Simulation summary

Calculations on Ti6Mn3TlIn2 (Cmmm) with r²SCAN yield a unit-cell parameter a of 4.346 Å, a unit cell dimension b of 13.04 Å, a unit cell dimension c of 6.789 Å, a ρ of 7.649 g/cc and a mean nearest-neighbor separation of 2.667 Å. With r²SCAN, we obtain for monoclinic ordered K0.5Na0.5NbO3 (Pm) ((001)-plane biaxial strain: -1.5%) a unit-cell parameter a of 3.990 Å, a unit cell dimension b of 3.881 Å, a unit cell dimension c of 8.153 Å, a ρ of 4.523 g/cc, a mean nearest-neighbor separation of 2.027 Å and a shortest Na nearest-neighbour distance of 2.482 Å. In the lab, unstrained K0.5Na0.5NbO3 (alloy, Amm2) shows a density of 4.46 g/cm³ (hot-pressed, dense ceramic).